Task: estimate the r²SCAN result for Cs<sub>2</sub>MoCl<sub>4</sub>Br<sub>2</sub> (space group #139).
Answer: unit cell dimension a 7.439 angstrom, unit-cell parameter c 10.70 angstrom, D<sub>calc</sub> 3.720 g/cm^3 and mean nearest-neighbour (NN) spacing 2.724 angstrom

Task: estimate the rSCAN result for Ba<sub>2</sub>CaPbTe<sub>4</sub> (space group #10) (remark: doubtful).
Answer: electron effective mass 0.41 m0